Computed values

Task: estimate the DFT (r2SCAN) result for LaNb3Ga2B4 (space group P2/c).
Answer: energy of formation -0.8 eV per atom

Q: What does DFT (r2SCAN) give for the Pd6S (11-21) surface (space group #163)?
A: The surface energy is 1.3 J/m².

Task: estimate the DFT (r2SCAN) result for Fe2LuGe2 (space group #139).
Answer: volume 16 Å³ per atom

Q: What does r2SCAN+rVV10 give for WHfO5 (space group #2)?
A: The energy above competing phases is 26 meV/atom and the cohesive energy is 7.15 eV/atom.